Simulation summary

formula  theory  remark  distance to the nearest As atom (at the easiest hop's saddle) [Å]  height above the clean surface's outermost atom (at the easiest hop's saddle) [Å]  Bader charge (at the easiest hop's saddle) [e]  magnitude of its Hirshfeld spin moment (at the easiest hop's saddle) [μB]
Ir_1 on clean InAs(110)  r2SCAN+rVV10  probably depends on the cell's size  2.33  -0.59  -0.61  0.52